Simulation summary

At the r2SCAN level, hexagonal Mn<sub>2</sub>Cu<sub>3</sub>Ge in P6<sub>3</sub>/mmc, hexagonal (remark: not the ground state) shows a reflectance (589 nm) of 57.81 %, a refractive index at 589 nm of 2.787, an absorption index k at 589 nm of 3.476, a refractive index at 193 nm of 1.417 and an absorption index k at 193 nm of 1.970.

At the PBEsol level, tetragonal BaRhRuSn<sub>2</sub> in P4/nmm, tetragonal shows a reflectance (589 nm) of 57.81 %, an absorption index k at 589 nm of 3.246, a refractive index at 193 nm of 1.903 and an absorption index k at 193 nm of 1.728.

At the r2SCAN level, cubic Cu<sub>4</sub>Al in P2<sub>1</sub>3, cubic (+3% biaxial strain in the (001) plane, other dimensions held) shows a reflectance (589 nm) of 67.42 %, a refractive index at 589 nm of 2.427, an absorption index k at 589 nm of 4.249, a refractive index at 193 nm of 1.080 and an absorption index k at 193 nm of 1.748.

According to PBEsol, tetragonal Pd<sub>5</sub>ZnBi in P4/mmm, tetragonal (+3% biaxial strain in the (001) plane) has a reflectance (589 nm) of 65.11 %, a refractive index at 589 nm of 2.450, an absorption index k at 589 nm of 4.023, a refractive index at 193 nm of 1.284 and an absorption index k at 193 nm of 1.597.

According to PBEsol, trigonal VTi<sub>2</sub>Si<sub>3</sub>C<sub>6</sub> in P3m1, trigonal has a reflectance (589 nm) of 42.40 %, a refractive index at 589 nm of 4.207, an absorption index k at 589 nm of 1.449, a refractive index at 193 nm of 1.951 and an absorption index k at 193 nm of 1.680.

At the PBEsol level, AgPt4Zn3 in I4/mmm (on the lattice of MgPt4Zn3) shows a reflectance (589 nm) of 56.36 %, a refractive index at 589 nm of 2.631, an absorption index k at 589 nm of 3.306, a refractive index at 193 nm of 1.756 and an absorption index k at 193 nm of 1.694.

According to r2SCAN, PbSiCSn in Pmm2 has a reflectance (589 nm) of 56.49 %, a refractive index at 589 nm of 3.426, an absorption index k at 589 nm of 3.450, a refractive index at 193 nm of 1.147 and an absorption index k at 193 nm of 1.914.

At the r2SCAN level, orthorhombic Pd<sub>3</sub>Au<sub>3</sub>In<sub>2</sub> in Pmmm, orthorhombic (-1.5% uniaxial strain along [001], other dimensions held) shows a reflectance (589 nm) of 61.15 %, a refractive index at 589 nm of 2.364, an absorption index k at 589 nm of 3.609, a refractive index at 193 nm of 1.479 and an absorption index k at 193 nm of 1.738.